Calculated properties

Calculations on the chromium vanadium selenide Cr2VSe4 in C2/m, monoclinic (T = 600 K) with DFT (r2SCAN) yield a frequency below which heat is carried in 100 nm grains (50%) of 75 cm-1 and a frequency below which heat is carried in 100 nm grains (90%) of 147 cm-1.
With DFT (r2SCAN), we obtain for Al3O3(PO4) in R3m, rhombohedral (T = 300 K) a frequency below which heat is carried in 100 nm grains (50%) of 133 cm-1 and a frequency below which heat is carried in 100 nm grains (90%) of 375 cm-1.
With DFT (r2SCAN), we obtain for the lead lanthanum vanadium oxide PbLa3VO8 in Cmcm, orthorhombic (T = 300 K) a frequency below which heat is carried in 100 nm grains (50%) of 64 cm-1 and a frequency below which heat is carried in 100 nm grains (90%) of 356 cm-1.
Calculations on SrMgP2O7 in P2_1/c, monoclinic (T = 300 K) with DFT (r2SCAN) yield a frequency below which heat is carried in 100 nm grains (50%) of 66 cm-1 and a frequency below which heat is carried in 100 nm grains (90%) of 225 cm-1.